First-principles data

La1 O4 Y2 in Cmcm, biaxial ε<sub>∥</sub> = +0.75%, (001) plane
functional: DFT (r2SCAN)
longest distance from O to its first shell of neighbours: 2.589 Å
strain normal to the (001) plane: -0.642 %

calcium ferrite-type CaAl2O4 in Pnma, at 16 GPa
functional: DFT (r2SCAN)
longest distance from O to its first shell of neighbours: 1.925 Å
change in volume: -6.515 %

C<sub>16</sub>H<sub>6</sub>N<sub>4</sub>O<sub>4</sub> in P2<sub>1</sub>, under 6 GPa
functional: r²SCAN+D3(BJ)
longest distance from O to its first shell of neighbours: 1.228 Å
change in volume: -17.80 %

Ti3InO in Cmcm, at 9 GPa
functional: DFT (r2SCAN)
longest distance from O to its first shell of neighbours: 2.174 Å
change in volume: -5.515 %

NO2 in P-1, at 3 GPa
functional: HSE06+D3
longest distance from O to its first shell of neighbours: 1.188 Å
change in volume: -16.27 %

baddeleyite-type titanium dioxide, +2% axial strain in the [010] direction
functional: hybrid DFT (HSE06)
longest distance from O to its first shell of neighbours: 2.252 Å
mean transverse strain: -0.578 %

CoIrSb2O8 in P-1, -1.5% biaxial strain in the (010) plane
functional: DFT (r2SCAN)
longest distance from O to its first shell of neighbours: 2.091 Å
strain normal to the (010) plane: 1.187 %

WTeO6 in Cmmm, -0.8% biaxial strain in the (100) plane
functional: DFT (r2SCAN)
longest distance from O to its first shell of neighbours: 1.926 Å
strain normal to the (100) plane: 0.267 %

N2 O1 Zr2 in C2/m, biaxial ε<sub>∥</sub> = +3%, (100) plane
functional: DFT (r2SCAN)
longest distance from O to its first shell of neighbours: 2.496 Å
strain normal to the (100) plane: -3.527 %

Sc2VAsO8 in Amm2, +0.75% biaxial strain in the (001) plane
functional: hybrid DFT (HSE06)
longest distance from O to its first shell of neighbours: 1.764 Å
strain normal to the (001) plane: -0.752 %

Ba3 O9 Ti2 Zr1 in Pmm2, biaxial ε<sub>∥</sub> = +1%, (010) plane
functional: DFT (r2SCAN)
longest distance from O to its first shell of neighbours: 2.126 Å
strain normal to the (010) plane: -0.627 %

C<sub>7</sub>H<sub>9</sub>NO<sub>2</sub>S in P1
functional: HSE06+D3
longest distance from O to its first shell of neighbours: 1.430 Å